Crystal, Symmetry, System, Method, Remark, Result
RuSi, Pm-3m, "W migration by the vacancy mechanism, on Ru's site, paired with a vacancy of Ru", PBEsol on r2SCAN geometries, not checked against measurements; activation energies built on it missed their lab check, "migration barrier in all three dimensions 3.60 eV; E_saddle,max (solute hops) − E_min (solute–vacancy pair) 3.60 eV"
aluminum monophosphide, "F-43m, cubic", "Mg_Al substitutional defect at a 30° Shockley partial with Al core, Burgers vector 1/6⟨112⟩, line along ⟨110⟩, glide plane (111), core structure: glide set, with its core atoms paired along the line, one defect per 15.5 Å of line", r2SCAN, "this method missed its lab check in Si; includes the potential of a charged line, which depends on the cell", "dislocation binding energy (positive = attractive), E_F at 55% of the gap above the VBM, charge +1 at the core and -1 in the bulk 0.94 eV; binding energy to the dislocation in charge state -1 (positive = attractive) 0.18 eV"
Mn-for-Al substitution at the Σ7 [-111] (321) symmetrical tilt GB of RuAl (CsCl prototype), -, 3.0 solutes per nm² of boundary, LDA, the solute's site lies off the boundary plane, moment on the Mn solute atom 2.50 μ_B
unsupported (110) slab of rutile SnO2 (space group P42/mnm) containing 6 cation layers, -, "1 Zn_Sn and 1 V_O in a bare 2×1 cell of 43 Å², dopants in the first subsurface cation layer", r2SCAN+rVV10, not checked against measurements; the k-mesh can miss a band edge, ionization potential (IP) at the face nearest the dopants 7.69 eV; ionization energy I of the face farther from the dopants 7.76 eV; E_vac − E_CBM at the surface near the dopants 6.54 eV; electron affinity E_ea of the film face away from the dopants 6.60 eV; theoretical bandgap (counting any surface states) 1.16 eV
a-In-Zn-O (cation ratio In:Zn = 2:1), -, "Zn atom (bonded to 4 O at 1.92 to 2.04 Å), quenched structure 7, no defects", r2SCAN, such values missed their lab check; a learned potential made the glass, ⁶⁷Zn C_Q 18.1 MHz; η (EFG) 0.51
bare (111)-oriented silver surface, -, "ordered monolayer of the sulfonic acid C10H5F17O3S (R-SO3H → RSO3* + ½ H2, R = 1H,1H,2H,2H-perfluorodecyl), 3.47 molecules/nm², 1 per cell", rev-vdW-DF2, this kind of calculation missed its lab check; such tilts were far too large, polar angle of the tail axis measured from the substrate normal 35 degrees
S substituted for one Si atom 5.1 Å below the Si-terminated C49-TiSi2(021) surface, -, axes a < c < b, r2SCAN+rVV10 on rescaled rev-vdW-DF2 geometries, the same calculation in rev-vdW-DF2 missed its lab check on pure metals; the real surface would probably be partly covered by its own adatoms, E_f(S_Si) referenced to H2S(g) − H2(g) and solid Si 0.54 eV
bixbyite In2O3, Ia-3, "Ge on In's site next to Zn on In's site, charge +1, spin 1/2, on the In site with 6 O at a mean 2.18 Å and the In site with 6 O at a mean 2.19 Å, about C1 symmetry, nucleus: Zn with 5 O at 2.04 to 2.19 Å, part of the defect, 2.19 Å from the atom with the most spin", HSE06, "a lower, rearranged state exists", zinc-67 nuclear quadrupole coupling constant (NQCC) -14.9 MHz; quadrupole asymmetry parameter 0.35; Voronoi spin population of the atom 0.005 electrons; net s-electron spin within the atom's projector augmented-wave sphere -0.010 electrons; p-orbital spin population in the atom's PAW sphere -0.006 electrons; atomic d spin population ρ_d (PAW sphere) 0.024 electrons
a-In-Zn-O (cation ratio In:Zn = 1:1), -, "O atom (bonded to 1 In and 3 Zn; 3.04 Å from the defect) at an O vacancy holding one H (charge -1; as H on metal; the missing O was bonded to 1 In and 3 Zn; nearest metals Zn at 2.2 Å, Zn at 2.2 Å, Zn at 2.2 Å, In at 2.3 Å and Zn at 2.7 Å)", LAK on r2SCAN geometries, "such values missed their lab check; a learned potential made the glass; it may ionize in a larger cell; metals trap two of the electrons, and in HSE06 such forms are almost never as stable as charge +1", nuclear quadrupole coupling constant C_Q of ¹⁷O -1.78 MHz
H-adatom-decorated Co_W in isolated 1L 2H-WSe2, -, -, HSE06, "such sites, shapes and spins missed their lab check", nearest-neighbour Co–Se distance in charge state -2 2.30 Å; Bader charge on Co (q = -2) 0.41 e; nearest-neighbour H–Se distance in charge state -2 1.49 Å; elevation of the hydrogen atom above the sheet's outer plane of atoms with charge -2 1.17 Å; Bader charge on H (q = -2) -0.13 e
4H-SiC, P63mc, "Ti on Si's site next to a vacancy of Si, on the hexagonal site of Si and the quasi-cubic site of Si, net spin 2 μB at charge -2 and 1 μB at charge -3", HSE06, such values missed their lab check, "reorganization energy in charge state -2, from the optimized geometry of charge state -3 0.38 eV; Huang–Rhys S of the final charge state -2 after a vertical transition at the geometry of charge state -3 6.9; energy of the effective phonon mode at charge -2, 1D configuration coordinate for the -2/-3 transition 48 meV; reorganization energy in charge state -3, from the optimized geometry of charge state -2 0.37 eV; Huang–Rhys S of the final charge state -3 after a vertical transition at the geometry of charge state -2 6.5; energy of the effective phonon mode at charge -3, 1D configuration coordinate for the -2/-3 transition 48 meV"
TaN, P-62m, "dissolved Rh, rich limits set by the pure elements or spontaneous vacancies, ignoring other compounds", PBEsol on r2SCAN geometries, not checked against measurements; may not be converged with the cell's size; this route is in doubt, "Ta-rich equilibrium activation enthalpy of interstitial diffusion, with its most stable site as the zero of energy 6.19 eV; N-rich equilibrium activation enthalpy of interstitial diffusion, with its most stable site as the zero of energy 8.87 eV"